At the PBEsol ΔSCF on r²SCAN+rVV10 geometries level, a surface Mo atom (bonded to 10 Mo, and to O of the adsorbate; 0.1 Å above the adsorbate-free surface's top heavy atom; one of 3 alike) beside intact adsorbed Si(nPr)(OMe)3 on bare Mo(110) (coverage 0.65 per nm²) (remark: its lab check passed, but had no case like this; at best metastable, as a reacted form is lower) shows a core-level Mo 3d5/2 binding energy (from the Fermi level, calibrated to one measured line) of 227.80 eV and a core-level Mo 3d5/2 binding-energy shift (relative to the substrate's own line) of -0.10 eV.